Simulation summary

Task: estimate the PBEsol ΔSCF on r2SCAN+rVV10 geometries result for a surface Ir atom (bonded to 9 Ir, and to C of the adsorbate; 0.1 Å above the adsorbate-free surface's top heavy atom; one of 2 alike) beside the adsorbed product of the step Et* → CH2=CH2* + H* (earlier: Et is adsorbed alone) on Ir(111) (clean surface) (coverage 0.98 per nm²) (remark: the product may have lower forms).
Answer: binding energy of the Ir 4f7/2 photoemission line (zero at the Fermi level, calibrated using one measured line) 60.45 eV and iridium 4f7/2 core-electron binding energy shift (ΔCEBE) from the same level in the substrate -0.35 eV